DFT results

crystal & space group & functional & result & measured \\
\hline
MoCaB3 & P21/m & DFT (r2SCAN) & calculated density 4.86 g/cc; decomposition energy (negative if stable) 4 meV atom⁻¹; E_coh 5.70 eV/atom; electronic DOS g(EF) 0.24 per eV per atom & - \\
Bi2Sr4O & I4/mmm & r²SCAN+rVV10 & calculated density 5.97 g/cc; E_coh 3.98 eV/atom & - \\
InPt2Y & Fm-3m & r²SCAN+rVV10 & calculated density 12.94 g/cc; E_coh 5.79 eV/atom; electronic DOS g(EF) 0.418 per eV per atom & - \\
MnRb3O3 & P21/c & r²SCAN+U & calculated density 4.19 g/cc; decomposition energy (negative if stable) -48 meV atom⁻¹ & - \\
Ni3InSn2 & P6/mmm & DFT (r2SCAN) & calculated density 8.60 g/cc; decomposition energy (negative if stable) -9 meV atom⁻¹; E_coh 4.05 eV/atom; electronic DOS g(EF) 0.33 per eV per atom & - \\
AlPSe2S2 & P222 & DFT (r2SCAN) & calculated density 2.62 g/cc; decomposition energy (negative if stable) 23 meV atom⁻¹; E_coh 3.56 eV/atom & - \\
CaSb2F8 & C2/m & r²SCAN+rVV10 & calculated density 4.24 g/cc; decomposition energy (negative if stable) 23 meV atom⁻¹; E_coh 4.33 eV/atom & - \\
Tm3Cu4Ge4 & Immm & DFT (r2SCAN) & calculated density 9.40 g/cc; decomposition energy (negative if stable) -36 meV atom⁻¹; electronic DOS g(EF) 0.19 per eV per atom & - \\
AlTi4N2 & Cmcm & DFT (r2SCAN) & calculated density 4.67 g/cc; decomposition energy (negative if stable) 73 meV atom⁻¹; E_coh 5.85 eV/atom; electronic DOS g(EF) 0.46 per eV per atom & - \\
Ag2SiS3 & P21/c & DFT (r2SCAN) & calculated density 4.38 g/cc; decomposition energy (negative if stable) 3 meV atom⁻¹; E_coh 3.68 eV/atom & density = 4.3988 g/cm³ (monoclinic, calculated from X-ray cell) \\
AlCuPt2 & P4/mmm & DFT (r2SCAN) & calculated density 14.51 g/cc; decomposition energy (negative if stable) 12 meV atom⁻¹; E_coh 5.46 eV/atom; electronic DOS g(EF) 0.18 per eV per atom & - \\
BeMgTe2 & I-42d & r²SCAN+rVV10 & calculated density 4.35 g/cc; decomposition energy (negative if stable) 37 meV atom⁻¹; E_coh 3.37 eV/atom & - \\
Mg3LaH8 & Pm-3m & DFT (r2SCAN) & calculated density 2.87 g/cc; decomposition energy (negative if stable) 121 meV atom⁻¹; E_coh 2.59 eV/atom; electronic DOS g(EF) 0.09 per eV per atom & - \\
Tl2HgSnTe4 & I-42m & r²SCAN+rVV10 & calculated density 7.90 g/cc; decomposition energy (negative if stable) -17 meV atom⁻¹; E_coh 2.66 eV/atom & - \\
Co2V2O7 & P21/c & r²SCAN+U & calculated density 4.28 g/cc; decomposition energy (negative if stable) -8 meV atom⁻¹ & - \\
YAsS & P4/nmm & r²SCAN+rVV10 & calculated density 5.30 g/cc; decomposition energy (negative if stable) 17 meV atom⁻¹; E_coh 5.31 eV/atom; electronic DOS g(EF) 0.07 per eV per atom & - \\
Ni3Sr4C5 & C2/m & DFT (r2SCAN) & calculated density 4.59 g/cc; decomposition energy (negative if stable) -26 meV atom⁻¹; E_coh 5.12 eV/atom; electronic DOS g(EF) 0.21 per eV per atom & - \\
ZnCu2O4 & I41/amd & r²SCAN+U & calculated density 5.59 g/cc; decomposition energy (negative if stable) 75 meV atom⁻¹ & - \\
cubic antiperovskite K3OBr & - & DFT (r2SCAN) & calculated density 2.53 g/cc; decomposition energy (negative if stable) 2 meV atom⁻¹; E_coh 2.85 eV/atom & - \\
Ti2ZrC3 & P-3m1 & DFT (r2SCAN) & calculated density 5.55 g/cc; decomposition energy (negative if stable) 61 meV atom⁻¹; E_coh 7.24 eV/atom; electronic DOS g(EF) 0.13 per eV per atom & - \\
Ni4ZnO6 & Cmcm & DFT (r2SCAN) & calculated density 6.55 g/cc; decomposition energy (negative if stable) 80 meV atom⁻¹; E_coh 4.53 eV/atom; electronic DOS g(EF) 0.18 per eV per atom & - \\
Ag2ZnMnO4 & P2/c & r²SCAN+U & calculated density 6.91 g/cc; decomposition energy (negative if stable) -36 meV atom⁻¹ & - \\
VTiO4 & C2221 & r²SCAN+U & calculated density 4.01 g/cc; decomposition energy (negative if stable) 30 meV atom⁻¹ & - \\
In2CdGeN4 & I-42m & DFT (r2SCAN) & calculated density 6.83 g/cc; decomposition energy (negative if stable) 13 meV atom⁻¹; E_coh 3.70 eV/atom & - \\